DFT results

tetragonal Ca<sub>2</sub>ZrTiO<sub>6</sub> (P4mm) by rigid-ion Morse (force field) (remark: doubtful: it relaxed to a cell whose proportions differ from the given one's by over 8%) → average volume per atom 13 A^3/atom
epsilon-InSe (P-6m2), -2.4% biaxial strain in the (0001) plane by PBE+D3(BJ) → average volume per atom 28 A^3/atom
orthorhombic W<sub>3</sub>GeSi<sub>5</sub> (Fmm2) by MACE-MPA-0 (machine-learned potential) → average volume per atom 14 A^3/atom
Zn2GeSiN4 (Pc) by DFT (PBE) → average volume per atom 11 A^3/atom